Calculated properties

Formula & Symmetry & Case & Method & Remark & Result \\
\hline
a-In-Ga-O (cation ratio In:Ga = 1:1) & - & O atom (bonded to 1 In and 2 Ga; 2.75 Å from the defect) at an O vacancy holding one H (charge +1; as H on metal; the missing O was bonded to 2 In and 1 Ga; nearest metals Ga at 1.7 Å, In at 2.2 Å, In at 2.3 Å, In at 3.6 Å and In at 3.7 Å) & HSE06 on r²SCAN geometries & such values missed their lab check; a learned potential made the glass & quadrupole coupling C_Q of ¹⁷O 6.21 MHz \\
silanol-terminated SiO$_2$ (α-cristobalite, (101) face) with 4.9 single ≡Si–OH sites per nm² & - & C atom (in C10H28GeO2SbSi2; bonded to 3 H and C; one of 2 alike) of the adsorbed product of the step O-Ge(OEt)3* + Sb(SiMe3)3 → O-Ge(OEt)2(Sb(SiMe3)2)* + SiMe3(OEt) (earlier: Ge(OEt)4 binds at O-H and loses OEt as EtOH), areal coverage of 0.61 per square nanometer & r²SCAN ΔSCF on r²SCAN+rVV10 geometries & not checked against measurements; the product may have lower forms; less sure, as electrons probably drifted into a level that the hole pulls down & core-level C 1s binding-energy shift (relative to C bonded to 3 H and C in gaseous Ge(OEt)4) -0.12 eV; final-state (screening) part of the C 1s shift (relative to C bonded to 3 H and C in gaseous Ge(OEt)4) -0.77 eV \\
amorphous phase of In-Ga-Zn-O with 2:1:1 cation stoichiometry & - & O atom (bonded to 3 In and 1 Ga; 3.00 Å from the defect) at an O vacancy holding one H (charge -1; as H on metal; the missing O was bonded to 1 In, 2 Ga and 1 Zn; nearest metals Ga at 1.6 Å, Ga at 1.6 Å, Zn at 2.1 Å, In at 2.1 Å and In at 3.7 Å) & LAK on r²SCAN geometries & such values missed their lab check; a learned potential made the glass; it may ionize in a larger cell; metals trap two of the electrons, and in HSE06 such forms are almost never as stable as charge +1 & quadrupole coupling C_Q of ¹⁷O -1.40 MHz \\
a-In-Zn-O (cation ratio In:Zn = 1:3) & - & O atom (bonded to 1 In and 2 Zn; 3.90 Å from the defect) at interstitial H (charge -1; as a hydroxyl; nearest metals Zn at 2.4 Å, Zn at 2.4 Å, Zn at 2.7 Å, Zn at 2.8 Å and Zn at 2.9 Å) & r²SCAN & such values missed their lab check; a learned potential made the glass; it may ionize in a larger cell; metals trap two of the electrons, and in HSE06 such forms are almost never as stable as charge +1; includes a lasting rearrangement of the glass & quadrupole coupling C_Q of ¹⁷O 4.50 MHz; field-gradient asymmetry η 0.23 \\
structurally distorted (100)-oriented cubic TaN with a bare surface & - & surface Ta atom (bonded to 5 N, and to N of the adsorbate; 0.5 Å below the adsorbate-free surface's top heavy atom; one of 3 alike) beside intact adsorbed ZrCp(NMe2)3, areal coverage of 0.65 per square nanometer & PBEsol ΔSCF on r²SCAN+rVV10 geometries & its lab check passed, but had no case like this; the thin slab distorts; the surface is metastable, as it has a lower form; the slab is probably too thin, so it may be 0.4 eV off & core-level Ta 4f7/2 binding-energy shift (relative to the substrate's own line) -0.14 eV \\
TaB2 & P6/mmm & Cl trapped at a vacancy of Ta, Cl next to 10 B and 2 Ta, including the vacancy's formation, Cl taken from Cl2 gas, removed Ta referred to the pure element & RPBE on rescaled r²SCAN geometries & not checked against measurements; the real crystal is probably full of vacancies, unlike this ideal one & solution energy (without zero-point energy) 6.83 eV; solution energy (with zero-point energy from r2SCAN) 6.87 eV \\
aqueous cleavage of the Ge-O bond of GeH(GeH3)2-OH (a cluster model of germanium) by F⁻ & - & associative pathway, 3 additional explicit waters, etchant concentration 1 mol/L & r²SCAN-D4/SMD//B3LYP-D4 & this method missed its lab check & log10 of the Eyring rate per bond in s⁻¹ (25 °C, 1 mol/L of etchant) -0.5 \\
reaction HI* + O* → OH* + I* on Si-terminated ZrSi2(021) (axes c < a < b) & - & - & r²SCAN+rVV10//rev-vdW-DF2 & not checked against measurements & reaction energy (each species adsorbed separately) -1.65 eV \\
hydroxylated m-HfO$_2$(-111) with 2.3 terminal and 2.3 bridging OH groups per nm² & - & band of the O-H stretch of hydrogen-bonded OH bonded to two Hf (the lower in wavenumber of 2 such; one mode per cell) at the reacting site before the step O-H* + O-MoO2Cl* → (O)2MoO2* + HCl (earlier: MoO2Cl2 binds at O-H and loses Cl as HCl), A$_{cell}$ = 1.3 nm² & rev-vdW-DF2 & not checked against measurements; other bonds also changed, which the equation doesn't show & infrared intensity (per cell, field normal to the surface) 21 km/mol \\
otherwise bare AlSb(110) & - & reaction CH3* + H* → CH4(g) (recombinative desorption) at two bonded surface atoms (Al-CH3 and Sb-H), lateral cell area of 1.61 nm² & rev-vdW-DF2//r²SCAN+rVV10 & not checked against measurements & reaction energy (to the separated products) -0.18 eV; reaction energy (to the adsorbed products, before desorption) -0.33 eV; desorption energy of the gaseous product 0.15 eV \\
Si(001) channel with La-doped HfO$_2$/SiO$_2$ as gate dielectric & - & Si atom (bonded to 1 B at 2.08 Å and 3 Si at 2.38 to 2.46 Å; bonded to the added B; 1.6 Å into the Si from the Si/SiO2 interface at the channel's lower face) at a Si dangling bond (backed by two Si and one O) with B in place of the Si (charge 0; 1.0 Å into the Si from the Si/SiO2 interface at the channel's lower face) in a stack & PBEsol ΔSCF on HSE06 geometries & atoms' shifts narrowly missed their lab check; one small model of the interface; the frozen core made Si's shifts 12% too large in test molecules & core-level Si 2p binding-energy shift (relative to the mean line inside the Si without the defect) 0.01 eV; initial-state part of the Si 2p shift (relative to the mean line inside the Si without the defect) -0.07 eV; final-state (screening) part of the Si 2p shift (relative to the mean line inside the Si without the defect) 0.08 eV \\
wurtzite AlN & - & nearest-neighbor Sc$_{\mathrm{Al}}$–V$_{\mathrm{N}}$ pair, charge 0, spin 1/2, about Cs symmetry, nucleus: Al with 4 N at 1.87 to 1.90 Å, 5.35 Å from the atom with the most spin, mean of 2 alike & DD-PBE0 on HSE06 geometries & - & quadrupole coupling eQVzz/h of ²⁷Al 2.06 MHz; net spin on the atom (in its Voronoi cell) 0.008 electrons \\
a-In-Ga-O (cation ratio In:Ga = 2:1) & - & Ga atom (neighbours O at 1.85, 1.87, 2.03 and 2.08 Å; H at 1.80 Å; nearest metal In at 3.20 Å; 1.8 Å from the defect) at an O vacancy holding one H (charge -1; as H on metal; the missing O was bonded to 2 In and 1 Ga; nearest metals Ga at 1.9 Å, In at 2.2 Å, In at 2.3 Å, In at 3.0 Å and In at 3.6 Å) & LAK on r²SCAN geometries & such values missed their lab check; a learned potential made the glass; it may ionize in a larger cell; metals trap two of the electrons, and in HSE06 such forms are almost never as stable as charge +1; includes a lasting rearrangement of the glass & quadrupole coupling C_Q of ⁷¹Ga -12.8 MHz; field-gradient asymmetry η 0.80 \\
C on O's site near the interface of amorphous Al2O3 on β-Ga2O3(-201) & - & 3.4 Å into the β-Ga2O3 from interface 1 & HISS & one site in one model; includes a wider rearrangement of the stack; an unsure charge correction; its depth differs with its charge; the same calculation in HSE06 missed its lab check & transition level above valence band of β-Ga2O3 (+4/+2) 3.51 eV \\
amorphous In-Zn oxide (In:Zn = 5:1) & - & O vacancy with one H 2.6 Å away (charge 0; as H on metal; the missing O was bonded to 3 In; the metals nearest to the vacant site are In at 2.0 Å, In at 2.1 Å, In at 2.3 Å, Zn at 3.3 Å and Zn at 3.3 Å) & LAK on r²SCAN geometries & not checked against measurements; a learned potential made the glass; it may ionize in a larger cell; this form is never the stable one in HSE06 & standard deviation of the whole ESR pattern from In, Ga and H hyperfine splittings 367.1 mT; standard deviation of the whole ESR pattern from In, Ga and H hyperfine splittings (without the nucleus that adds most) 36.8 mT; participation ratio of the spin (as a share of a cell of about 170 atoms) 0.044 \\
diamond cubic Si & Fd-3m & Sn on Si's site next to Te on Si's site, charge +1, spin 1/2, about C3v symmetry, nucleus: Sn with 3 Si at 2.51 to 2.52 Å and 1 Te at 2.83 Å, part of the defect, 4.35 Å from the atom with the most spin & r²SCAN on HSE06 geometries & probably depends on the cell's size; the isotropic part lacks core polarization & isotropic ¹¹⁹Sn hyperfine coupling a 13.6 MHz; axial ¹¹⁹Sn hyperfine coupling b (A∥ = a + 2b) -29.9 MHz \\
monoclinic ZrO2 & P21/c & Nb on Zr's site next to interstitial H, charge +1, spin 1/2, about C1 symmetry, nucleus: H with 1 O at 0.98 Å and 1 Nb at 2.34 Å, part of the defect, 2.34 Å from the atom with the most spin & HSE & - & isotropic ¹H hyperfine coupling a 16.1 MHz; axial ¹H hyperfine coupling b (A∥ = a + 2b) 5.40 MHz; net spin on the atom (in its Voronoi cell) 0.017 electrons; net s spin on the atom (in its PAW sphere) 0.004 electrons \\
amorphous phase of In-Ga-Zn-O with 5:1:6 cation stoichiometry & - & Ga atom (bonded to 4 O at 1.79 to 1.92 Å), defect-free, melt-quenched sample 6 & LAK on r²SCAN geometries & such values missed their lab check; a learned potential made the glass & quadrupole coupling C_Q of ⁷¹Ga 19.3 MHz \\
amorphous InGaZnO4 with 6.9 OH per nm² & - & surface Ga atom (bonded to 4 O, and to O of the adsorbate; 1.0 Å below the adsorbate-free surface's top heavy atom) beside the adsorbed product of the step O-Ti(OiPr)3* + H2O → O-Ti(OH)(OiPr)2* + iPrOH (earlier: Ti(OiPr)4 binds at O-H and loses OiPr as iPrOH), coverage 0.86 per nm² & r²SCAN on r²SCAN+rVV10 geometries & one small patch, and a learned potential made the glass; the surface is metastable, as it has a lower form; the product may have lower forms & Bader charge of Ga (ground state) 1.94 e; Bader charge of Ga (with the core hole, counting its charge) 2.33 e \\
a free-standing (100) film of 6 cation layers cut from polar orthorhombic (Pca21) Hf0.5Zr0.5O2 & - & polar axis c, Hf and Zr in alternate planes, 1×2 cell, bare, doped with 1 Zn for Hf and 1 O vacancy per 51 Å² cell, dopants in the middle layers & LDA on r²SCAN+rVV10 geometries & not checked against measurements; the doped film is only metastable; includes a rearrangement of a face & solution energy (taking up wurtzite ZnO and giving off monoclinic HfO2) 1.493 eV per Zn \\
Si$_{0.5}$Ge$_{0.5}$(100)-(2×1) slab with every dimer atom bonded to a single Cl & - & etch step (*Si)SiCl3 + Cl(g) → *Si• + SiCl4(g) (Cl• breaking the last Si-Si back bond; once the site has reacted with 2 Cl2), Si site, starting bond distances to Cl/Cl/Cl/Si = 2.05/2.06/2.06/2.46 Å, 1.22 nm² cell & HSE06-D3(BJ)//r²SCAN+rVV10 with a CCSD(T) cluster correction & this method missed its lab check on barriers; includes the strain of a crowded layer; one random arrangement of the alloy; semilocal DFT tends to lower or remove radicals' barriers; without the halogen atom's spin-orbit coupling & transition-state energy (relative to the separated reactants) 0.46 eV \\
hydroxylated rutile SnO$_2$(110) (4.7 terminal OH nm⁻², 4.7 bridging OH nm⁻²) & - & reaction O-GaCl2* + H2O → O-GaCl(OH)* + HCl (co-reactant's ligand exchange; following O-H* + GaCl3 → O-GaCl2* + HCl; the grafted Ga is bonded to one O and one OH of the surface), lateral cell area of 1.29 nm² & r²SCAN+rVV10 & sensitive to the slab's thickness & zero-point correction to the activation barrier (from the adsorbed state) -0.13 eV; zero-point correction to the transition-state energy (relative to the separated reactants) -0.04 eV; zero-point correction to the adsorption energy before reaction 0.09 eV; zero-point correction to the reaction energy (from the separated reactants to the separated products) -0.04 eV \\
sixfold-coordinated site on the α-AlF$_3$ (01-12) surface & - & reaction Al* + 3 F* + HBr(g) → Al vacancy + AlF2Br(g) + HF(g) at a top Al atom (originally bonded to 6 F), A = 1.92 nm² per surface cell & RPBE//r²SCAN+rVV10 & r2SCAN+rVV10 missed its lab check on which materials etch & overall reaction energy per atom removed 3.51 eV \\
MgAl2O4 spinel & Fd-3m & Ru on Al's site & HSE & - & distance from the Ru atom to its nearest neighbour, O (charge +2) 1.93 Å; displacement of the Ru atom from the lattice site (charge +2) 0.00 Å; distance from the Ru atom to its nearest neighbour, O (charge +1) 1.95 Å; displacement of the Ru atom from the lattice site (charge +1) 0.01 Å; distance from the Ru atom to its nearest neighbour, O (charge 0) 2.03 Å; displacement of the Ru atom from the lattice site (charge 0) 0.01 Å \\
substrate-free HfO$_2$ film 6 cation layers thick, cut parallel to the (001) plane of the monoclinic P21/c crystal & - & 2×1 cell, bare, 1 La on Hf sites and 1 F on O sites per 53 Å² cell, dopants in the second cation layer & one-shot HSE06 on r²SCAN+rVV10 orbitals and geometries & the same calculation in r2SCAN+rVV10 missed its lab check; includes a lasting rearrangement of the host & segregation energy from the film's middle (negative if favorable) -0.611 eV per La \\
gaseous CClBr2 & - & name: dibromochloromethyl radical & binary-encounter-Bethe (BEB) theory on G0W0 levels//ωB97X-D3(BJ) & not checked against measurements & electron energy at the peak of the ionization cross section 65 eV \\
the aqueous cleavage of the Ge-Ge bond of Ge(OH)2F-GeH3 (a cluster model of germanium) by water & - & 3 further explicit waters, in pure water, associative path & ωB97M-V/SMD//B3LYP-D4 & this method missed its lab check & Gibbs energy of the reactant complex relative to the separated reactants (25 °C) 18.0 kJ/mol; Gibbs energy of the first transition state relative to the separated reactants (Ge-O forms and 2 H transfers, 25 °C) 63.9 kJ/mol; Gibbs energy of the first intermediate relative to the separated reactants (adduct, 25 °C) 58.7 kJ/mol; Gibbs energy of the second transition state relative to the separated reactants (Ge-Ge breaks, 25 °C) 163.6 kJ/mol; Gibbs energy of the second intermediate relative to the separated reactants (with the bond broken and a new group on the center, 25 °C) 159.0 kJ/mol \\
N vacancy near the interface of a SiO$_2$ layer on the polar faces of GaN & - & GaN side of interface 2, the N-face (000-1) of GaN facing SiO$_2$, 0.7 Å in, 3 Ga and 1 Si neighbours & HSE & one site in one model; this method missed its lab check & isotropic Ga-69 hyperfine coupling of the atom with the most spin (charge state 0) 1956.2 MHz \\
Hf$_{0.5}$Zr$_{0.5}$O$_2$ (orthorhombic, (100) orientation) on SiO$_2$ (amorphous) & - & O atom (bonded to 2 Hf at 2.05 to 2.59 Å and 2 Zr at 2.08 to 2.12 Å; 2.8 Å from the defect's centre; 2.9 Å into the orthorhombic Hf0.5Zr0.5O2 from the interface) at an O vacancy (charge 0; 4.5 Å into the orthorhombic Hf0.5Zr0.5O2 from the interface) in a stack & PBEsol ΔSCF on HSE06 geometries & atoms' shifts narrowly missed their lab check; one small model of the interface; the alloy is an ordered stand-in & core-level O 1s binding-energy shift (relative to the mean line inside the orthorhombic Hf0.5Zr0.5O2 without the defect) 0.12 eV; initial-state part of the O 1s shift (relative to the mean line inside the orthorhombic Hf0.5Zr0.5O2 without the defect) 0.10 eV; final-state (screening) part of the O 1s shift (relative to the mean line inside the orthorhombic Hf0.5Zr0.5O2 without the defect) 0.02 eV \\
α-Ti & - & nearest-neighbor Ni$_{\mathrm{Ti}}$–V$_{\mathrm{Ti}}$ pair, most stable configuration on the diffusion path & RPBE & a rival form or path lies close; the same calculation in PBEsol missed its lab check & relaxation volume -15.1 Å³ \\
NiSi & Pnma & Hf$_{\mathrm{Si}}$ center & r²SCAN & not checked against measurements & solution energy (against bulk Hf and bulk Si) 0.74 eV \\
reaction Ir(EtCp)(CO)2* → Ir(CO)2* + (EtCp)* on Ir(111) precovered with 1.9 (EtCp) per nm² & - & lateral cell area: 1.61 nm² & optB88-vdW//rev-vdW-DF2 & the same calculation in rev-vdW-DF2 missed its lab check on clean surfaces' barriers; the barrier may be too high, as the path starts above the reactants' lowest state & energy of the transition state relative to the gas-phase reactant -2.22 eV; energy of the transition state less that on the clean surface, both relative to the gas 0.92 eV \\